Computed values

r²SCAN+SOC predicts that Ta3V3Nb (space group R-3) has an electronic DOS in a window of about ±0.4 eV centered on the Fermi energy of 1.491 states/eV per atom.
r2SCAN meta-GGA gives a Cd_In center in rhombohedral AgInSe₂ (silver indium diselenide) (space group R3̄m, No. 166) (1 of 7 replaced) an electronic DOS in a window of about ±0.4 eV centered on the Fermi energy of 0.353 states/eV per atom.
r²SCAN+rVV10 gives a neutral Ge_Ni center in trigonal Ge₂Ni₃Pd₃Si (space group P31m, No. 157) (calculated in a cell of 27 atoms) an electronic DOS in a window of about ±0.4 eV centered on the Fermi energy of 0.286 states/eV per atom.
r²SCAN+SOC gives a Ga_Zn center in rhombohedral Mg₅Zn (space group R32, No. 155) (1 of 8 replaced) an electronic DOS in a window of about ±0.4 eV centered on the Fermi energy of 0.314 states/eV per atom.
rev-vdW-DF2 gives 2H-niobium disulphide (space group P6₃/mmc, No. 194) an electronic DOS in a window of about ±0.4 eV centered on the Fermi energy of 0.718 states/eV per atom.
r²SCAN+D3(BJ)+SOC gives a Ca_Mg center in tetragonal ordered Mg₀.₅Zn₀.₅La₂ (space group P4/mmm, No. 123) (1 of 4 replaced) an electronic DOS in a window of about ±0.4 eV centered on the Fermi energy of 1.177 states/eV per atom.
r²SCAN+rVV10 gives Mo2IrCo (space group P4/mmm) an electronic DOS in a window of about ±0.4 eV centered on the Fermi energy of 0.702 states/eV per atom.
HSE06 hybrid DFT gives an isolated sheet of MoNbSe₄ an electronic DOS in a window of about ±0.4 eV centered on the Fermi energy of 0.366 states/eV per atom.
HSE06 hybrid DFT gives LiBa2RuO6 (space group Fm-3m) an electronic DOS in a window of about ±0.4 eV centered on the Fermi energy of 0.290 states/eV per atom, a spin polarization around the Fermi energy of 99.01 % and a largest single-site spin moment (m_max) of 0.699 Bohr magnetons.
r²SCAN+D3(BJ)-ATM predicts that a neutral V_Ga center in hexagonal GaMgSc (space group P6₃/mmc, No. 194) (calculated in a cell of 36 atoms) has an electronic DOS in a window of about ±0.4 eV centered on the Fermi energy of 0.381 states/eV per atom.
AM05 predicts that a Cd_Au center (14-fold site) in rhombohedral AsAu₃Mg₄ (space group R3̄m, No. 166) (1 of 12 replaced) has an electronic DOS in a window of about ±0.4 eV centered on the Fermi energy of 0.283 states/eV per atom.
PBEsol+D3 gives monoclinic Au₁₂Ba (space group C2/m, No. 12) (remark: doubtful) an electronic DOS in a window of about ±0.4 eV centered on the Fermi energy of 0.237 states/eV per atom.
optB88-vdW gives a Zr_Hf center in hexagonal Hf₃N (space group P6₃22, No. 182) (1 of 18 replaced) an electronic DOS in a window of about ±0.4 eV centered on the Fermi energy of 0.576 states/eV per atom.
HSE06 hybrid DFT gives PtPd3In4 (space group R3) an electronic DOS in a window of about ±0.4 eV centered on the Fermi energy of 0.242 states/eV per atom.
vdW-DF-cx gives tetragonal AlBa₃O₅ (space group I4/mcm, No. 140) an electronic DOS in a window of about ±0.4 eV centered on the Fermi energy of 0.837 states/eV per atom.
DFT (PBEsol) predicts that monoclinic C₂Mo₂NbW (space group P2₁, No. 4) has an electronic DOS in a window of about ±0.4 eV centered on the Fermi energy of 0.492 states/eV per atom.
SG4 predicts that a neutral Bi vacancy in Mg8Bi (space group I4/mmm) (72-atom cell) has an electronic DOS in a window of about ±0.4 eV centered on the Fermi energy of 0.414 states/eV per atom.
rev-vdW-DF2 predicts that a neutral Ge vacancy in W3Ge (space group Pm-3n) (32-atom cell) has an electronic DOS in a window of about ±0.4 eV centered on the Fermi energy of 0.442 states/eV per atom.
DFT (PBEsol) predicts that a Ti_Rh center in L12 Rh₃Ta (space group Pm3̄m, No. 221) (1 of 24 replaced) has an electronic DOS in a window of about ±0.4 eV centered on the Fermi energy of 0.609 states/eV per atom.
HSE06 hybrid DFT gives a neutral Laᵢ center in rhombohedral AgAu₄Ga₂La (space group R3̄m, No. 166) (calculated in a cell of 32 atoms) an electronic DOS in a window of about ±0.4 eV centered on the Fermi energy of 0.341 states/eV per atom.
DFT (PBEsol) gives a neutral V_Sc center (10-fold site) in orthorhombic InS₂Sc₄ (space group Cmcm, No. 63) (calculated in a cell of 28 atoms) (remark: doubtful: it relaxed to a cell whose proportions differ from the given one's by over 8%) an electronic DOS in a window of about ±0.4 eV centered on the Fermi energy of 0.663 states/eV per atom.
HSE06 hybrid DFT predicts that tetragonal Ru₂VZn (space group P4/mmm, No. 123) has an electronic DOS in a window of about ±0.4 eV centered on the Fermi energy of 0.497 states/eV per atom, a polycrystalline shear modulus in the Voigt-Reuss-Hill approximation of 106.3 GPa, an E_VRH of 277.5 GPa, a C11 of 416.4 GPa, a C12 of 167.1 GPa and a C13 of 177.4 GPa.
DFT (PBEsol) gives monoclinic Al₇Ti (space group C2/m, No. 12) an electronic DOS in a window of about ±0.4 eV centered on the Fermi energy of 0.502 states/eV per atom.
DFT (PBEsol) gives orthorhombic CoIrY₂Zn (space group Imm2, No. 44) an electronic DOS in a window of about ±0.4 eV centered on the Fermi energy of 0.697 states/eV per atom.
DFT (PBEsol) predicts that a neutral Nᵢ center in trigonal CCrN₃W₃ (space group P3m1, No. 156) (calculated in a cell of 32 atoms) has an electronic DOS in a window of about ±0.4 eV centered on the Fermi energy of 0.447 states/eV per atom.
r2SCAN meta-GGA gives C15 Pt₂Yb (remark: doubtful) an electronic DOS in a window of about ±0.4 eV centered on the Fermi energy of 4.350 states/eV per atom.
r2SCAN meta-GGA predicts that a neutral Ge vacancy (site 1 of 2) in La8Ge5Bi (space group I-4) (28-atom cell) has an electronic DOS in a window of about ±0.4 eV centered on the Fermi energy of 0.790 states/eV per atom.
r²SCAN+SOC predicts that Ag6Au2Al (space group Immm) has an electronic DOS in a window of about ±0.4 eV centered on the Fermi energy of 0.267 states/eV per atom and an energy of mixing ΔE_mix (reference states: Ag₈Al and Au₈Al, both in space group I4/mmm) of -40.55 meV/atom.
optB88-vdW predicts that a Hf_Ti center in hexagonal Au₃Ni₂Ti₃ (space group P6̄2m, No. 189) (1 of 9 replaced) (remark: doubtful: the average over energy may be far from the value at the Fermi level itself, and can even change the other way) has an electronic DOS in a window of about ±0.4 eV centered on the Fermi energy of 0.856 states/eV per atom.
DFT-LDA predicts that Cu substituting for Mn in Cu2Sb-type MnAlGe (space group P4/nmm) (1 in 8) has an electronic DOS in a window of about ±0.4 eV centered on the Fermi energy of 0.464 states/eV per atom, a spin polarization around the Fermi energy of -3.19 %, a total spin moment per cell of 15.54 Bohr magnetons and a largest single-site spin moment (m_max) of 2.534 Bohr magnetons.
DFT (PBEsol) predicts that a Sb_Al center in tetragonal NiAl₂O₄ (nickel aluminum oxide) (space group I4₁/amd, No. 141) (1 of 8 replaced) has an electronic DOS in a window of about ±0.4 eV centered on the Fermi energy of 0.399 states/eV per atom, a spin polarization around the Fermi energy of -99.13 %, a total spin moment per cell of 6 Bohr magnetons and a largest single-site spin moment (m_max) of 1.310 Bohr magnetons.
DFT (PBEsol) gives a Ru_Ir center in cubic IrNiV₆ (space group Pm3̄, No. 200) (1 of 4 replaced) an electronic DOS in a window of about ±0.4 eV centered on the Fermi energy of 0.987 states/eV per atom.